Computed values

- roquesite (CuInS2): r²SCAN second-order elastic constant C33 97.00 GPa, second-order elastic constant C44 39.74 GPa, Poisson's ratio (Hill) 0.335, longitudinal wave speed cL in a polycrystal 4.809 km s⁻¹, polycrystalline shear wave velocity 2.394 km s⁻¹, ΘD (elastic) 289.0 K; vs experiment: Debye temperature 273 K (roquesite, extrapolated to 0 K)
- ZrTaAs2 (space group P-6m2): GGA-PBEsol second-order elastic constant C33 218.3 GPa, second-order elastic constant C44 131.1 GPa, Poisson's ratio (Hill) 0.306, longitudinal wave speed cL in a polycrystal 5.037 km s⁻¹, polycrystalline shear wave velocity 2.663 km s⁻¹, ΘD (elastic) 334.0 K
- intermetallic IrPt4 (space group I4/m, no. 87): GGA-PBEsol second-order elastic constant C33 417.1 GPa, second-order elastic constant C44 117.7 GPa, Poisson's ratio (Hill) 0.351, longitudinal wave speed cL in a polycrystal 4.507 km s⁻¹, polycrystalline shear wave velocity 2.159 km s⁻¹, ΘD (elastic) 294.2 K
- intermetallic LaHfNi (space group P4/nmm, no. 129): GGA-PBEsol second-order elastic constant C33 134.9 GPa, second-order elastic constant C44 17.60 GPa, directionally averaged bare plasma frequency 4.621 eV, free-carrier plasma energy in the ab plane 4.325 eV, c-axis unscreened plasma energy 5.162 eV, orientation-averaged ρλ product 11.17 10⁻¹⁶ Ω m²
- intermetallic Nb2RuAl3 (space group R-3m, no. 166): HSE second-order elastic constant C33 322.7 GPa, second-order elastic constant C44 116.2 GPa, Poisson's ratio (Hill) 0.275, longitudinal wave speed cL in a polycrystal 6.850 km s⁻¹, polycrystalline shear wave velocity 3.819 km s⁻¹, ΘD (elastic) 509.3 K
- intermetallic Sc2MoAl3 (space group R-3m, no. 166): GGA-PBEsol second-order elastic constant C33 229.0 GPa, second-order elastic constant C44 77.70 GPa, Poisson's ratio (Hill) 0.243, longitudinal wave speed cL in a polycrystal 6.991 km s⁻¹, polycrystalline shear wave velocity 4.071 km s⁻¹, ΘD (elastic) 515.5 K
- ZnSiS3 (space group R-3, no. 148): GGA-PBEsol second-order elastic constant C33 26.38 GPa, second-order elastic constant C44 4.42 GPa, Poisson's ratio (Hill) 0.293
- intermetallic TiCuAl3 (space group P3m1, no. 156): HSE second-order elastic constant C33 198.2 GPa, second-order elastic constant C44 46.02 GPa, Poisson's ratio (Hill) 0.289, longitudinal wave speed cL in a polycrystal 6.475 km s⁻¹, polycrystalline shear wave velocity 3.526 km s⁻¹, ΘD (elastic) 459.7 K
- intermetallic HfNiAl5 (space group P4/mmm, no. 123): GGA-PBEsol second-order elastic constant C33 210.9 GPa, second-order elastic constant C44 54.56 GPa, Poisson's ratio (Hill) 0.263, longitudinal wave speed cL in a polycrystal 6.042 km s⁻¹, polycrystalline shear wave velocity 3.424 km s⁻¹, ΘD (elastic) 451.5 K
- Nb6CN5 (space group R32, no. 155): GGA-PBEsol second-order elastic constant C33 811.1 GPa, second-order elastic constant C44 210.9 GPa, Poisson's ratio (Hill) 0.245, longitudinal wave speed cL in a polycrystal 8.528 km s⁻¹, polycrystalline shear wave velocity 4.958 km s⁻¹, ΘD (elastic) 742.5 K
- AlB2-type TiB2: r²SCAN second-order elastic constant C33 468.1 GPa, second-order elastic constant C44 263.3 GPa, highest zone-center phonon frequency of the computed cell 893.8 cm-1, Poisson's ratio (Hill) 0.117, longitudinal wave speed cL in a polycrystal 11.70 km s⁻¹, polycrystalline shear wave velocity 7.702 km s⁻¹; vs experiment: C33 440 GPa (hexagonal, single crystal, 298 K), C44 260 GPa (single crystal, dynamic resonance), Poisson's ratio 0.11 (298 K), longitudinal speed of sound 10.9 km/s (ceramic, density 4.48 g/cm3), transverse speed of sound 7300 m/s, or 7.3 km/s (ceramic, about 1% porous, ultrasonic)
- CaAl2Ge2O8 (space group P-3): GGA-PBEsol second-order elastic constant C33 147.8 GPa, second-order elastic constant C44 29.88 GPa, Poisson's ratio (Hill) 0.322, longitudinal wave speed cL in a polycrystal 6.576 km s⁻¹, polycrystalline shear wave velocity 3.367 km s⁻¹, ΘD (elastic) 469.4 K
- Cd2GeSiBi4 (space group I-4): GGA-PBEsol second-order elastic constant C33 50.59 GPa, second-order elastic constant C44 18.64 GPa, Poisson's ratio (Hill) 0.345, longitudinal wave speed cL in a polycrystal 2.888 km s⁻¹, polycrystalline shear wave velocity 1.405 km s⁻¹, ΘD (elastic) 145.7 K
- lanthanum rhodium germanide LaRhGe (space group I41md, no. 109): GGA-PBEsol second-order elastic constant C33 163.0 GPa, second-order elastic constant C44 11.55 GPa, directionally averaged bare plasma frequency 2.296 eV, free-carrier plasma energy in the ab plane 2.235 eV, c-axis unscreened plasma energy 2.414 eV, orientation-averaged ρλ product 26.78 10⁻¹⁶ Ω m²
- B5P2AsSb2 (space group R3m, no. 160): GGA-PBEsol second-order elastic constant C33 324.2 GPa, second-order elastic constant C44 101.2 GPa, Poisson's ratio (Hill) 0.166, empirically estimated Vickers hardness 17.01 GPa, longitudinal wave speed cL in a polycrystal 7.491 km s⁻¹, polycrystalline shear wave velocity 4.742 km s⁻¹
- barium platinum zinc germanide BaPtZn2Ge (space group I4mm, no. 107): GGA-PBEsol second-order elastic constant C33 119.9 GPa, second-order elastic constant C44 36.01 GPa, directionally averaged bare plasma frequency 4.372 eV, free-carrier plasma energy in the ab plane 4.111 eV, c-axis unscreened plasma energy 4.851 eV, orientation-averaged ρλ product 17.56 10⁻¹⁶ Ω m²
- ZrRu2Si2 (space group I4/mmm): GGA-PBEsol second-order elastic constant C33 314.4 GPa, second-order elastic constant C44 73.58 GPa, directionally averaged bare plasma frequency 4.963 eV, free-carrier plasma energy in the ab plane 4.428 eV, c-axis unscreened plasma energy 5.887 eV, orientation-averaged ρλ product 13.07 10⁻¹⁶ Ω m²
- strontium lanthanum aluminum nitride SrLa2AlN (space group P4/mmm, no. 123): GGA-PBEsol second-order elastic constant C33 107.2 GPa, second-order elastic constant C44 34.71 GPa, directionally averaged bare plasma frequency 2.668 eV, free-carrier plasma energy in the ab plane 2.657 eV, c-axis unscreened plasma energy 2.690 eV, orientation-averaged ρλ product 24.00 10⁻¹⁶ Ω m²
- intermetallic KSr4 (space group R-3m, no. 166): GGA-PBEsol second-order elastic constant C33 25.54 GPa, second-order elastic constant C44 4.58 GPa, directionally averaged bare plasma frequency 2.667 eV, free-carrier plasma energy in the ab plane 2.695 eV, c-axis unscreened plasma energy 2.609 eV, orientation-averaged ρλ product 29.07 10⁻¹⁶ Ω m²
- scandium hafnium nitride ScHfN (space group P-6m2, no. 187): HSE second-order elastic constant C33 249.9 GPa, second-order elastic constant C44 57.02 GPa, Poisson's ratio (Hill) 0.233, longitudinal wave speed cL in a polycrystal 5.499 km s⁻¹, polycrystalline shear wave velocity 3.243 km s⁻¹, ΘD (elastic) 429.4 K
- niobium vanadium carbide NbV2C2 (space group R-3m, no. 166): GGA-PBEsol second-order elastic constant C33 434.4 GPa, second-order elastic constant C44 102.2 GPa, directionally averaged bare plasma frequency 4.599 eV, free-carrier plasma energy in the ab plane 4.532 eV, c-axis unscreened plasma energy 4.731 eV, orientation-averaged ρλ product 10.18 10⁻¹⁶ Ω m²
- tantalum nickel silicide TaNi2Si2 (space group I4/mmm, no. 139): GGA-PBEsol second-order elastic constant C33 336.1 GPa, second-order elastic constant C44 90.55 GPa, directionally averaged bare plasma frequency 4.014 eV, free-carrier plasma energy in the ab plane 3.681 eV, c-axis unscreened plasma energy 4.607 eV, orientation-averaged ρλ product 13.21 10⁻¹⁶ Ω m²
- lanthanum nickel aluminum germanide LaNiAl4Ge2 (space group R-3m, no. 166): HSE second-order elastic constant C33 172.6 GPa, second-order elastic constant C44 52.72 GPa, Poisson's ratio (Hill) 0.234, longitudinal wave speed cL in a polycrystal 5.902 km s⁻¹, polycrystalline shear wave velocity 3.479 km s⁻¹, ΘD (elastic) 426.7 K
- intermetallic Ti4RuPd (space group P4/mmm, no. 123): HSE second-order elastic constant C33 220.6 GPa, second-order elastic constant C44 93.66 GPa, Poisson's ratio (Hill) 0.286, longitudinal wave speed cL in a polycrystal 6.256 km s⁻¹, polycrystalline shear wave velocity 3.424 km s⁻¹, ΘD (elastic) 456.9 K